First-principles data

diamond cubic Si (Fd-3m), Pt on Si's site next to Sb on Si's site, charge 0, spin 1/2, about Cs symmetry, nucleus: Si with 1 Pt at 2.33 Å and 3 Si at 2.33 to 2.36 Å, 2.33 Å from the atom with the most spin | PBEsol on HSE06 geometries (remark: the isotropic part lacks core polarization) | Fermi-contact hyperfine coupling a for silicon-29: -63.4 MHz | axial spin-dipolar term b of the ²⁹Si A-tensor (A∥ = a_iso + 2b): -18.9 MHz
4H-SiC (P6_3mc), Rh_Si, 4H polytype, charge 0, spin 1/2, on the hexagonal site of Si, about Cs symmetry, nucleus: Si with 4 C at 1.84 to 1.89 Å, 3.12 Å from the atom with the most spin, mean of 2 alike | DD-PBE0 on HSE06 geometries (remark: the isotropic part lacks core polarization) | Fermi-contact hyperfine coupling a for silicon-29: 10.1 MHz | axial spin-dipolar term b of the ²⁹Si A-tensor (A∥ = a_iso + 2b): -0.49 MHz
zircon-type ZrSiO4, Va_O–P_Si complex, charge 0, spin 1/2, about Cs symmetry, nucleus: Si with 4 O at 1.63 Å, 3.62 Å from the atom with the most spin | r2SCAN on HSE06 geometries (remark: the isotropic part lacks core polarization) | Fermi-contact hyperfine coupling a for silicon-29: -30.6 MHz | axial spin-dipolar term b of the ²⁹Si A-tensor (A∥ = a_iso + 2b): -0.87 MHz
hafnon (HfSiO4), La_Hf, charge 0, spin 1/2, about C1 symmetry, nucleus: Si with 4 O at 1.59 to 1.65 Å, 1.65 Å from the atom with the most spin | DD-PBE0 on HSE06 geometries (remark: the defect's images may have set the spin's place; the isotropic part lacks core polarization) | Fermi-contact hyperfine coupling a for silicon-29: 25.5 MHz | axial spin-dipolar term b of the ²⁹Si A-tensor (A∥ = a_iso + 2b): -0.94 MHz
beta-Si3N4, Pb_Si, charge -1, spin 1/2, about Cs symmetry, nucleus: Si with 4 N at 1.66 to 1.77 Å, 3.08 Å from the atom with the most spin, mean of 2 alike | HSE06 hybrid DFT (remark: this charge is never the stable one; the isotropic part lacks core polarization) | Fermi-contact hyperfine coupling a for silicon-29: 5.38 MHz | axial spin-dipolar term b of the ²⁹Si A-tensor (A∥ = a_iso + 2b): -1.22 MHz
alpha-quartz SiO2 (P3_221), S_O–Ga_Si complex, charge 0, spin 1/2, about C1 symmetry, nucleus: Si with 3 O at 1.59 to 1.60 Å and 1 S at 2.12 Å, 2.12 Å from the atom with the most spin | HSE06 hybrid DFT (remark: the isotropic part lacks core polarization) | Fermi-contact hyperfine coupling a for silicon-29: 24.9 MHz | axial spin-dipolar term b of the ²⁹Si A-tensor (A∥ = a_iso + 2b): 0.54 MHz
zinc-blende Si0.5Ge0.5 (F-43m), Zn_Si, an ordered alloy, charge -1, spin 1/2, about Cs symmetry, nucleus: Si with 4 Ge at 2.40 to 2.41 Å, 6.08 Å from the atom with the most spin | PBEsol on HSE06 geometries (remark: probably depends on the cell's size; the isotropic part lacks core polarization) | Fermi-contact hyperfine coupling a for silicon-29: -6.26 MHz | axial spin-dipolar term b of the ²⁹Si A-tensor (A∥ = a_iso + 2b): -2.96 MHz